Simulation summary

AsCl6CuRb2 in Fm-3m, cubic
functional: r2SCAN+rVV10
electron band mass: 0.36 mₑ

AgOSeY in P4/nmm, tetragonal
functional: r2SCAN meta-GGA
electron band mass: 0.28 mₑ

Cu3S3Tm in R-3, rhombohedral
functional: r2SCAN meta-GGA
electron band mass: 0.84 mₑ

Cr2Rb2Te6U in C2/m, monoclinic
functional: r2SCAN+rVV10
electron band mass: 1.20 mₑ

LiPbAuS2 in P2/c
functional: r2SCAN meta-GGA
electron band mass: 0.33 mₑ

As2LiO7Sc in C2, monoclinic
functional: r2SCAN meta-GGA
electron band mass: 0.62 mₑ

BeTe (beryllium telluride) in P-3m1, trigonal
functional: r2SCAN+rVV10
electron band mass: 0.37 mₑ

C3H10N9NaO5 in Pc, monoclinic
functional: r2SCAN+rVV10
electron band mass: 19.00 mₑ

AlLi2Na3O8Si2 in Cmce, orthorhombic
functional: r2SCAN meta-GGA
electron band mass: 0.50 mₑ

AgBiO2 in P63/mmc
functional: r2SCAN meta-GGA
electron band mass: 0.47 mₑ

FrK2TaPo4 in I-42m
functional: r2SCAN+rVV10
electron band mass: 0.85 mₑ

BiBr6Fr2Na in Fm-3m, cubic
functional: r2SCAN+rVV10
electron band mass: 0.47 mₑ

Rb3S6TbY2 in C2/m, monoclinic
functional: r2SCAN+rVV10
electron band mass: 0.55 mₑ

FMnO4S in C2/c, monoclinic
functional: r2SCAN+U
electron band mass: 0.71 mₑ

C20H20MnN2O8 in P-1, triclinic
functional: r2SCAN+rVV10
electron band mass: 3.30 mₑ

CuF6GeLi in P-31c, trigonal
functional: r2SCAN meta-GGA
electron band mass: 0.59 mₑ